Computed values

According to DFT (PBEsol), the (100) surface of Ti2Pd2In (space group P4/mbm) (11.0 Å film) has a density of states within about 0.2 eV of the Fermi level of 1.241 states/eV per atom.

At the DFT (PBEsol) level, Co2Fe3Pd (space group P4/mmm) shows a lattice constant a of 2.721 Å and a lattice constant c of 19.00 Å.

According to HISS, Br(O) (3-fold site) in zinc tungstate (space group P2/c) (1 out of 16) has a calculated widest gap near the Fermi level of 2.328 eV, a calculated gap between filled and empty levels of 2.288 eV, a net spin moment of the cell of 1 μB and a largest spin moment on one atom of 0.464 μB.

According to B3PW91, a neutral N vacancy (site 1 of 8) in In7AlN8 (space group P3m1) (48-atom cell) has a calculated widest gap near the Fermi level of 0.913 eV and a calculated gap between filled and empty levels of 0.000 eV.

At the vdW-DF-C09 level, the (11-20) surface plane of Al5CoCu (space group R3m) (film thickness 7.0 Å) shows a density of states within about 0.2 eV of the Fermi level of 0.566 states/eV per atom, a spin polarisation near the Fermi level of -18.57 % and a largest spin moment on one atom of 1.219 μB.

At the HSEsol level, the (110) surface plane of AgAuMg2 (space group Fm-3m) (film thickness 13.9 Å) shows a calculated band gap of 0.00 eV.

According to PET-OMAD-S (machine-learned potential), Ge-site vanadium in Co7Ge6Ti4 (space group Im-3m) (1 out of 12) has a substitution energy of 1.21 eV.

According to DFT (PBEsol), Al(Zn) in Li2SiZn (space group P-3m1) (1 out of 18) has a density of states within about 0.4 eV of the Fermi level of 0.086 states/eV per atom.

According to r2SCAN meta-GGA, the (010) surface plane of GeNiP3 (space group Cc) (film thickness 10.6 Å) has a mean distance to the nearest neighbour of 2.213 Å, a distance between the film's outermost nuclei of 9.147 Å and a shortest distance between two atoms of 2.092 Å.

At the r2SCAN meta-GGA level, Al5Ti6W (space group Cmmm) shows a density of states within about 0.4 eV of the Fermi level of 0.766 states/eV per atom.

At the SevenNet-0 (machine-learned potential) level, Ba6RuOsN6O (space group R3) shows a bulk modulus of 35 GPa.

According to HSE06 hybrid DFT, neutral V(Y) in CMo2Si2Y (space group P4/mmm) (48-atom cell, chemical potentials of the pure elements) (remark: doubtful: it includes the strain energy of another functional's geometry) has a defect formation energy of 4.82 eV.

At the r2SCAN meta-GGA level, the (010) surface plane of Ag4Pd3 (space group Immm) (film thickness 4.0 Å) shows a density of states within about 0.2 eV of the Fermi level of 0.483 states/eV per atom.

According to SevenNet-l3i5 (machine-learned potential), Ni4Pd (space group C2/m) has a volume of 11.9 Å³ per atom.

At the r²SCAN+rVV10 level, Ag3AuCa2Ge2S8 (space group P2) (remark: doubtful: it includes the strain energy of another functional's geometry) shows an energy of mixing from CaAg2GeS4 and CaAu2GeS4 in the I222 structure of 4.187 meV/atom.

According to DFT (PBEsol), Sc(Hf) in B4HfTa (space group P6/mmm) (1 out of 4) has a density of states within about 0.4 eV of the Fermi level of 0.199 states/eV per atom.

At the HSE06 hybrid DFT level, neutral V(Ag) in AgCl6PdTl2 (space group Fm-3m) (40-atom cell, chemical potentials of the pure elements) (remark: doubtful: it includes the strain energy of another functional's geometry) shows a defect formation energy of -0.10 eV.

At the mBEEF level, Al2As3In3Sb2 (space group Imm2) shows a hole mass (harmonic mean over directions) of 0.122 m_e.

At the rev-vdW-DF2 level, B4N3P (space group Imm2) shows a hole mass (harmonic mean over directions) of 0.771 m_e and a highest zone-centre vibration of the computed cell of 1271 cm⁻¹.

At the PET-MAD-S 1.6 (machine-learned potential) level, Al2AuCa (space group Cmcm) shows a volume of 20.1 Å³ per atom.

At the optB86b-vdW level, CdF6MgRb2 (space group P4/mmm) shows a calculated widest gap near the Fermi level of 4.540 eV and a calculated gap between filled and empty levels of 4.540 eV.

At the HSE06 hybrid DFT level, Ba5O4 (space group I4/m) (remark: doubtful: it includes the strain energy of another functional's geometry) shows an energy of formation of -2.19 eV per atom.

At the DFT (PBEsol) level, Re(Ta) in NbO5Ta (space group Cc) (1 out of 4) (remark: doubtful: two programs disagree under PBEsol) shows a largest spin moment on one atom of 0.825 μB.

At the r2SCAN meta-GGA level, neutral Vac(V) (next to 2 S, 2 Se and 8 V) in S2Se2V5 (space group C2/m) (27 atoms per supercell) shows a mean outward shift of the defect site's first shell of neighbours of -0.009 Å and a largest shift of a host atom of 0.116 Å.

According to r²SCAN+D4, neutral V(In) (site 3 of 8) in ordered InP0.375As0.625 (space group R3m) (48 atoms per supercell) (remark: doubtful: the moment doesn't fit the electron count, so bands are partly filled on this k-mesh) has a calculated gap between filled and empty levels of 0.000 eV.

According to PBEsol+D3(BJ), the (001) surface plane of CdGa2GeO6 (space group C2/c) (film thickness 10.5 Å) has a calculated band gap of 1.50 eV.

According to DFT (PBEsol), CdCsCuS2 (space group Cmme) has a volume of 26.0 Å³ per atom.

At the WC level, the (001) surface of alpha-GaBr2 (space group Pnna) (5.0 Å film) shows an electron affinity of 2.96 eV.

At the HSEsol level, neutral N(i) in Ge2Rh4Zn (space group P4/mmm) (28 atoms per supercell) shows a density of states within about 0.4 eV of the Fermi level of 0.214 states/eV per atom.

According to DFT (PBEsol), Ni2Pd2Zn3 (space group R-3m) has a bulk modulus of 173 GPa.

At the DFT (PBEsol) level, Co(Al) in 2H-cuprous aluminate (space group P63/mmc) (1 out of 8) shows a substitution energy of 4.75 eV.

According to r2SCAN meta-GGA, neutral C(Si) in AuC2SiV4 (space group P-6m2) (32-atom cell, chemical potentials of the pure elements) has a defect formation energy of 2.60 eV.